DFT results

We ran rev-vdW-DF2 on Zn substituting for one Al atom in the outermost atomic layer of Al-terminated NiAl(100) and found that its height of the zinc atom over the uppermost atoms of the pristine surface is 0.01 angstrom, its off-site displacement of Zn is 0.01 angstrom, its closest zinc–nickel contact distance is 2.48 angstrom, its closest zinc–aluminum contact distance is 2.85 angstrom, its AIM atomic charge q_Zn is 0.02 e and its maximum atomic displacement d_max in the host is 0.04 angstrom.